InSbSe (Pnma), (101) surface by r2SCAN+rVV10 => specific surface energy 0.48 J/m²
Ni<sub>11</sub>NbO<sub>8</sub>(BO<sub>3</sub>)<sub>4</sub> (C2/c, No. 15) by r2SCAN+U => ΔE<sub>f</sub> -1.82 eV/atom
BaLaAlO<sub>4</sub> (P2<sub>1</sub>2<sub>1</sub>2<sub>1</sub>, No. 19) by r2SCAN+rVV10 => density 5.90 g/cm3, energy above the convex hull of competing phases -13 meV per atom, cohesive energy 6.56 eV/atom
Li<sub>4</sub>MnGeO<sub>6</sub> (C2, No. 5) by r2SCAN+U => shear modulus 90 GPa, elastic modulus (E) 217 GPa
chalcopyrite silver indium sulfide by HSE06 => computed direct band gap 1.52 eV, density 4.80 g/cm3, energy above the convex hull of competing phases -63 meV per atom [experiment: band gap = 1.9 eV (chalcopyrite, direct, at unspecified low temperature, electroreflectance), density = 5 g/cm³ (chalcopyrite, low-temperature form)]
cesium silver antimony chloride double perovskite by r2SCAN+rVV10 => shear modulus 12 GPa, elastic modulus (E) 33 GPa
barium digermanate (Cmce, No. 64) by derived from AMSET without the carriers' screening of phonons (r2SCAN's bands fitted to HSE06's, with spin-orbit coupling), and from the phonons' Boltzmann equation (r2SCAN+rVV10) => maximum p-type thermoelectric figure of merit at 600 K (κ<sub>L</sub> scaled from 300 K) 0.026
defect chalcopyrite mercury gallium selenide by r2SCAN+rVV10 => density 6.10 g/cm3, energy above the convex hull of competing phases -28 meV per atom, cohesive energy 3.11 eV/atom [experiment: density = 6.18 g/cm³ (defect chalcopyrite)]